We ran rev-vdW-DF2//r2SCAN+rVV10 on the reaction Ru(tmm)(CO)3 → C7H5O3Ru* + H* (by C-H scission; Ru(tmm)(CO)3 = tricarbonyl(trimethylenemethane)ruthenium) at a full inhibitor layer of benzoic acid (bound by PhCOOH → C7H5O2* + ½ H2; 1.9 per nm²) on bare Ru(0001) (1.57 nm² cell) (remark: not checked against measurements; the inhibitors move aside, over an unknown barrier) and found that its transition-state energy referenced to the reactants at infinite separation is 1.43 eV, its shift of the transition-state energy by the inhibitor, inhibited less uninhibited surface, each at its best site is 4.46 eV and its adsorbed-product state energy with respect to the isolated reactants is 1.14 eV.

When the reaction Ru(tmm)(CO)3 → Ru(tmm)(CO)2* + CO (Ru(tmm)(CO)3 = tricarbonyl(trimethylenemethane)ruthenium) at a full inhibitor layer of butylphosphonic acid (bound by BuPO3H2 + OH* → PC4H10O3* + H2O; 3.4 per nm²) on amorphous MoO3 surface bearing 4.1 OH groups per square nanometer, a model of the native oxide on Mo metal (simulation cell cross-section 1.46 nm²) is calculated with optB88-vdW//r2SCAN+rVV10 (remark: not checked against measurements; from a constrained structure, not a true saddle; one patch of a glass that a learned potential made), the transition-state energy referenced to the reactants at infinite separation is 1.52 eV, the surface reaction barrier starting from the adsorbed state is 2.24 eV and the shift of the transition-state energy by the inhibitor, inhibited less uninhibited surface, each at its best site is 1.04 eV.

We ran optB88-vdW//r2SCAN+rVV10 on the reaction HfCp(NMe2)3 → C11H22HfN3* + H* (by C-H scission; HfCp(NMe2)3 = (cyclopentadienyl)tris(dimethylamido)hafnium) at a full inhibitor layer of aniline (bound by aniline → C6H6N* + ½ H2; 2.7 per nm²), less one molecule per cell, on pristine W(110) (simulation cell cross-section 1.48 nm²) (remark: not checked against measurements; an unconfirmed saddle) and found that its transition-state energy referenced to the reactants at infinite separation is -0.75 eV and its shift of the transition-state energy by the inhibitor, inhibited less uninhibited surface, each at its best site is 1.77 eV.

We ran ωB97M-V//r2SCAN+rVV10 on the reaction HfCl4 → HfCl3* + Cl* on amorphous HfO2 with 6.7 F per nm² (1.19 nm² cell) (remark: r2SCAN+rVV10 missed its lab check on barriers; a lower path may exist; an unconfirmed saddle; one patch of a glass that a learned potential made; the saddle may be that of another motion; the slab has a lower form) and found that its transition-state energy referenced to the reactants at infinite separation is -1.51 eV.